Calculated properties

r2SCAN with HSE06 band edges predicts that yttrium-site titanium (Ti_Y) in cubic Y₂O₃ (space group Ia3̄, #206) (on the 8a site with 6 O neighbours at a mean 2.28 Å) (remark: this method missed its lab check on levels) has a zero phonon line (hole capture at charge 0) of 3.98 eV, a relaxation energy (hole capture at charge 0) of 1.09 eV, a mean phonon energy (hole capture at charge 0) of 62 meV, a lower bound on the Huang Rhys factor (hole capture at charge 0) of 17.4, a classical barrier to nonradiative capture (hole capture at charge 0) of 1.93 eV and an emission width at 300 K (hole capture at charge 0) of 0.67 eV.
r2SCAN+rVV10 predicts that h-BN-like Ga₀.₇₅Sc₀.₂₅N with 4.17% Lu substitution on the cation sublattice, layers constrained to be planar (stress-free, one quasi-random Ga34Sc12Lu2N48 cell) has a volume per cation site of 23.44 Å³ and a c/a ratio of 1.330.
PBEsol gives Ce-doped tetragonal ZrO₂ (P42/nmc) with 25% of the cation sites substituted (stress-free, one quasi-random Zr24Ce8O64 cell) a shortest edge of the pseudocubic cell of 5.155 Å, a middle edge of the pseudocubic cell of 5.161 Å and a longest edge of the pseudocubic cell of 5.232 Å.
ωB97M-V//ωB97X-D3(BJ) predicts that the product complex of the gas-phase ligand exchange TiCpCl3 + BH3 → TiHCpCl2 + BH2Cl (singlet) (remark: not checked against measurements) has an enthalpy at 298 K relative to the separated reactants of -59.3 kJ/mol.
r2SCAN+rVV10 on rescaled r2SCAN geometries gives one oxygen atom captured by a single vacancy in Ti (space group P6₃/mmc, #194) (O next to 5 Ti, including the vacancy's formation, O taken from H2O with release of H2) (remark: not checked against measurements; a site further from the vacancy may bind it more) a solution energy (without zero-point energy) of -1.24 eV and a solution energy (with zero-point energy from r2SCAN) of -1.47 eV.
r2SCAN+rVV10 with HSE06 band edges predicts that H on Se's site in orthorhombic Sb2Se3 (space group Pnma) (on the 4c site with 3 Sb neighbours at a mean 2.87 Å) (remark: this method missed its lab check on levels) has a zero phonon line (hole capture at charge -1) of 0.89 eV, a relaxation energy (hole capture at charge -1) of 0.50 eV, a mean phonon energy (hole capture at charge -1) of 12 meV, a lower bound on the Huang Rhys factor (hole capture at charge -1) of 43.3, a classical barrier to nonradiative capture (hole capture at charge -1) of 0.08 eV and an emission width at 300 K (hole capture at charge -1) of 0.38 eV.
PBEsol on r2SCAN geometries gives one impact of a neutral 75 eV Ar atom on free monolayer of h-BN (incident along the normal, aimed at a point 0.1 Å from the highest B atom, on a line that passes 0.10 Å from B at the top and 1.38 Å from N at the top, slab at 0 K, at the moment of the greatest force on the projectile) (remark: not checked against measurements; one trajectory, not a mean) a potential energy (relative to the slab at rest and the projectile far away) of 28.73 eV.
ωB97M-V//ωB97X-D3(BJ) predicts that gaseous Mo(CH3)Cl3 has a ground-state spin multiplicity of 3.
r2SCAN predicts that O-deficient site (V_O) with 2 H added, close to the a-Al₂O₃/a-InGaZnO₄ interface (5.1 Å into the amorphous Al2O3 from interface 1) (remark: one site in one model; a nearby site is lower; a lower state of another sort isn't counted; a lower structure may be missing; the passivant doesn't stay bonded at the defect; not checked against measurements) has a binding energy (positive if bound) relative to 2 free H atoms (Fermi level at the VBM of amorphous InGaZnO4) of 8.27 eV and a binding energy (positive if bound) relative to 2 free H atoms (Fermi level at mid-gap of amorphous InGaZnO4) of 6.76 eV.
HSE06 on r2SCAN geometries predicts that the 96 O atoms in amorphous phase of In-Ga-Zn-O with 1:3:2 cation stoichiometry (defect-free, quenched sample 7) (remark: such values missed their lab check; a learned potential made the glass) has a mean size of the quadrupole coupling C_Q of ¹⁷O (over all) of 4.45 MHz, a mean size of the quadrupole coupling C_Q of ¹⁷O (over the 70 bonded to 3 metals) of 5.14 MHz and a mean size of the quadrupole coupling C_Q of ¹⁷O (over the 25 bonded to 4 metals) of 2.43 MHz.
PBEsol + Boltzmann transport with a constant mean free path gives K₃Au₅Tl (space group Imma, #74) (r2SCAN structure, axes a < c < b) (remark: the same calculation in r2SCAN missed its lab check) an ordinary weak-field Hall coefficient at 295 K (negative if electron-like) (field along a) of -24.3 ×10⁻¹⁰ m³/C, an ordinary weak-field Hall coefficient at 295 K (negative if electron-like) (field along b) of -13.8 ×10⁻¹⁰ m³/C, an ordinary weak-field Hall coefficient at 295 K (negative if electron-like) (field along c) of -6.36 ×10⁻¹⁰ m³/C and an ordinary weak-field Hall coefficient at 295 K (negative if electron-like) (averaged over directions) of -14.8 ×10⁻¹⁰ m³/C.
r2SCAN+rVV10 on rev-vdW-DF2 geometries predicts that an ordered monolayer of the alkyne C6H10 (R-C≡CH → RCC* + ½ H2, R = butyl) on bare Ru(0001) surface (5.29 molecules per nm², 1 per cell) (remark: not checked against measurements) has a reaction energy per molecule (from the uncoated surface and the gas, negative if favourable) of -2.91 eV and a work function of the uncoated surface of 5.16 eV.